Simulation summary

amorphous oxide of In and Zn in the atomic ratio 1:5, O atom (neighbours Zn at 1.95 Å (which has 4 O), In at 2.11 Å (6 O), In at 2.14 Å (6 O); 3.74 Å from the defect) at an O vacancy with one H 2.7 Å away (charge -1; as H on metal; the missing O was bonded to 4 Zn; the metals nearest to the vacant site are Zn at 1.6 Å, Zn at 1.7 Å, Zn at 1.7 Å, Zn at 2.8 Å and Zn at 3.1 Å) by r2SCAN (remark: such values missed their lab check; a learned potential made the glass; metals trap two of the electrons, and in HSE06 such forms are almost never as stable as charge +1) => C_Q (e²qQ/h) of ¹⁷O -4.15 MHz, electric field gradient asymmetry parameter 0.72
amorphous oxide of Ga and Zn in the atomic ratio 1:5, O atom (bonded to 1 Ga and 3 Zn; 2.82 Å from the defect) at interstitial H (charge -1; as H on metal; nearest metals Zn at 1.6 Å, Zn at 1.7 Å, Zn at 2.7 Å, Zn at 2.9 Å and Zn at 3.0 Å) by r2SCAN (remark: such values missed their lab check; a learned potential made the glass; usually not the lowest form at this charge; includes a lasting rearrangement of the glass) => C_Q (e²qQ/h) of ¹⁷O -2.75 MHz, electric field gradient asymmetry parameter 0.82
amorphous oxide of In and Zn in the atomic ratio 2:1, O atom (bonded to 4 In at 2.11 to 2.27 Å), pristine structure from quench run 6 by r2SCAN (remark: such values missed their lab check; a learned potential made the glass) => C_Q (e²qQ/h) of ¹⁷O 0.78 MHz, electric field gradient asymmetry parameter 0.79
amorphous Ga-Zn oxide (Ga:Zn = 1:2), O atom (bonded to 1 Ga and 2 Zn; 3.38 Å from the defect) at an O vacancy (charge 0; the missing O was bonded to 1 Ga and 3 Zn; nearest metals Zn at 1.4 Å, Ga at 1.7 Å, Zn at 1.9 Å, Zn at 2.4 Å and Zn at 3.4 Å) by r2SCAN (remark: such values missed their lab check; a learned potential made the glass) => C_Q (e²qQ/h) of ¹⁷O 4.76 MHz, electric field gradient asymmetry parameter 0.47